First-principles data

1. Ti5Si3O [P63/mcm], neutral N_i, supercell size: 36 atoms: r²SCAN+rVV10 average DOS within approximately ±0.4 eV of the Fermi level 0.475 states/eV per atom
2. Y2AgGe2 [P4/mbm], neutral N_i, supercell size: 30 atoms: r²SCAN maximum change in position of a host atom 0.294 Å
3. MoPtNi4 [F-43m], Cu substituting for Ni, 1 in 16: r²SCAN substitutional energy 0.33 eV
4. ordered Mg0.6Hg0.4Se [I-4m2], P_Se (next to 4 Hg), sublattice concentration 1/25: LDA (remark: doubtful) substitutional energy 1.27 eV
5. Mg3SiO [Imma]: r²SCAN volume 14.6 Å³ per atom
6. Mn2FeInN [P4/mmm]: PBEsol (remark: doubtful: it relaxed to a cell whose proportions differ from the given one's by over 8%) average DOS within approximately ±0.4 eV of the Fermi level 0.933 states/eV per atom, degree of spin polarisation around E_F -8.88 %, maximum local spin moment 1.214 μ_B
7. LaTiO3 [P-1]: MS0 (remark: doubtful: the average over energy may be far from the value at the Fermi level itself, and can even change the other way) average DOS within approximately ±0.4 eV of the Fermi level 0.195 states/eV per atom
8. YIrPtSi2 [P4/nmm]: PET-MAD-S 1.6 (machine-learned potential) min. optical phonon freq. at Γ (imag. as negative) 57.81 cm⁻¹
9. BeZn6S4Te3 [Cm], neutral Vac_Te (next to 2 Be and 2 Zn), 28 atoms per supercell, pure elements as reference: PET-MAD-S 1.6 (machine-learned potential) ΔE_f 3.39 eV
10. Ti2VSn, (110) film, about 12 Å thick (on the ordered crystal's own axes), with Pb for the outermost Sn: PBEsol average distance from each atom to its closest neighbor 2.669 Å, thickness between the outermost atoms 10.34 Å, distance from a substituent to the closest unsubstituted atom of the slab 2.920 Å
11. Ir3CoSi2 [Pmc21], (110) surface, 3.5 Å film: r²SCAN (remark: doubtful: it includes the strain energy of another functional's geometry) surface formation energy 2.31 J/m2
12. Hf3ZrP3O [Imma]: PBEsol (remark: doubtful: the cell and its end members may not have kept one structure) mixing enthalpy with respect to Cmmm Zr4P3O and Cmmm Hf4P3O -3.754 meV per atom